Computed values

Formula	Symmetry	Case	Functional	Remark	Distance from the O atom to its nearest neighbour, P (charge +2) [Å]
ordered In0.25Al0.75P	P-43m	O interstitial (O(i)), alloy with ordered site occupancies	r²SCAN	this charge state isn't settled	1.66